Relaxed structures from a DFT study of Y on Ti's site next to interstitial H in TiO2 (I41/amd)

They can include metastable forms, forms that only their symmetry keeps from distorting, and reference structures, such as a clean host or a free molecule. Many lattices were held, and may come from another functional. Learned potentials proposed many of the starting structures, and made any amorphous part.

A supercell with the defect (1 H, 108 O, 53 Ti and 1 Y atoms, charge +1, net moment 1 μB), relaxed in HSE06:
163
Lattice="-3.7775 7.5551 9.5809 -7.5551 3.7775 -9.5809 -13.2214 -1.8888 4.7904" pbc="T T T"
O -7.549 2.814 -6.403
O -15.105 2.858 -6.438
O -11.332 2.86 -6.402
Ti -13.215 2.833 -5.99
Ti -9.438 2.831 -5.996
Ti -5.668 2.812 -6.002
O -13.228 4.737 -5.555
O -9.407 4.711 -5.551
O -13.219 2.84 -4.012
O -9.416 2.824 -4.004
O -5.708 2.817 -4.014
O -16.979 2.859 -4.01
O -9.445 6.623 -3.978
Ti -16.972 4.729 -3.566
Ti -13.214 4.721 -3.568
Ti -9.448 4.7 -3.608
O -11.316 4.696 -3.154
O -15.089 4.753 -3.165
O -7.559 4.82 -3.236
O -16.991 0.944 -1.617
O -13.216 0.939 -1.608
O -1.904 0.939 -1.604
O -9.431 0.978 -1.62
O -5.685 0.973 -1.621
O -20.726 4.699 -1.59
O -16.971 4.698 -1.609
O -13.206 4.705 -1.595
O -9.427 4.687 -1.599
O -5.697 4.68 -1.612
O -13.218 8.516 -1.597
O -9.444 8.565 -1.614
Ti -7.561 0.711 -1.294
Ti -7.567 4.964 -1.281
Ti -15.105 0.938 -1.192
Ti -11.338 0.943 -1.191
Ti -3.78 0.939 -1.188
Ti -18.848 4.686 -1.194
Ti -15.087 4.724 -1.177
Ti -11.324 4.726 -1.18
Ti -11.322 8.511 -1.187
O -7.562 2.834 -1.131
O -7.552 6.745 -0.881
O -18.861 2.808 -0.78
O -15.105 2.827 -0.77
O -18.865 6.561 -0.796
O -15.092 6.606 -0.778
O -11.303 6.611 -0.78
O -11.335 10.397 -0.773
O -11.331 2.833 -0.742
O -3.796 2.829 -0.738
O -7.551 0.774 0.621
O -7.551 4.893 0.632
O -15.128 0.939 0.782
O -11.388 0.94 0.786
O -3.738 0.933 0.788
O -18.862 4.71 0.783
O -15.124 4.72 0.784
O -11.362 4.727 0.796
O -15.1 8.497 0.772
O -11.338 8.502 0.781
Ti -18.893 2.811 1.176
Ti -15.149 2.825 1.189
Ti -11.422 2.829 1.21
Y -7.56 2.828 1.207
Ti -3.705 2.825 1.213
Ti -22.669 6.629 1.203
Ti -18.868 6.589 1.2
Ti -15.109 6.612 1.198
Ti -11.338 6.615 1.203
Ti -7.553 6.686 1.196
Ti -15.109 10.385 1.198
Ti -11.33 10.387 1.202
O -17.027 2.818 1.624
O -20.774 6.648 1.599
O -16.991 6.609 1.609
O -13.226 6.615 1.621
O -9.449 6.648 1.619
O -13.217 10.378 1.624
O -13.285 2.829 1.655
O -9.629 2.804 1.77
O -5.494 2.796 1.774
O -11.337 -0.9 3.182
O -15.182 2.83 3.195
O -7.554 6.548 3.157
O -15.12 6.615 3.175
O -11.341 6.603 3.184
O -18.876 6.669 3.157
O -11.475 2.831 3.291
O -3.652 2.839 3.292
O -7.554 3.057 3.465
Ti -20.776 6.733 3.548
Ti -13.232 -0.945 3.599
Ti -9.448 -0.902 3.578
Ti -17.048 2.836 3.621
Ti -17.001 6.622 3.595
Ti -13.239 6.606 3.595
Ti -9.461 6.604 3.59
Ti -5.654 6.617 3.602
Ti -13.355 2.833 3.654
Ti -9.701 2.826 3.678
Ti -5.425 2.816 3.686
Ti -1.776 2.846 3.658
H -7.555 3.998 3.708
O -13.281 0.933 4.038
O -9.421 0.972 4.015
O -17.05 4.727 4.013
O -13.287 4.726 4.02
O -9.486 4.723 4.023
O -5.625 4.728 4.042
O -16.993 8.516 4.009
O -13.243 8.501 4.004
O -9.416 8.488 4
O -20.769 8.565 4.003
O -20.77 6.667 5.546
O -13.214 -0.952 5.585
O -16.99 2.841 5.586
O -13.263 2.831 5.597
O -9.516 2.836 5.632
O -5.567 2.833 5.644
O -16.99 6.626 5.563
O -13.255 6.61 5.569
O -9.406 6.605 5.572
O -5.682 6.62 5.583
Ti -13.199 0.926 5.993
Ti -17.005 4.736 5.989
Ti -13.245 4.734 5.99
Ti -9.438 4.734 6.014
Ti -5.65 4.737 6.019
Ti -20.764 8.535 6.005
Ti -16.993 8.51 5.99
Ti -13.229 8.501 5.968
Ti -9.437 8.497 5.974
O -11.335 8.382 6.331
O -11.318 0.926 6.41
O -15.128 4.748 6.411
O -11.347 4.721 6.384
O -7.543 4.696 6.393
O -18.886 4.772 6.414
O -3.77 4.75 6.42
O -22.66 8.511 6.408
O -18.878 8.517 6.413
O -15.11 8.511 6.415
O -7.562 8.508 6.418
O -15.068 0.935 6.453
O -17 4.717 7.976
O -13.234 4.675 7.956
O -9.434 4.682 7.955
Ti -11.347 4.615 8.331
Ti -15.112 4.729 8.389
Ti -7.551 4.715 8.386
O -11.336 6.486 8.69
O -15.063 2.845 8.818
O -18.893 6.607 8.805
O -15.076 6.619 8.798
O -7.588 6.61 8.795
O -11.327 4.682 10.323
O -15.141 4.739 10.361
Ti -11.328 6.542 10.768
Ti -18.896 6.609 10.79
Ti -15.12 6.616 10.787
O -17.013 6.605 11.212
O -13.23 6.595 11.193
O -9.436 6.58 11.192
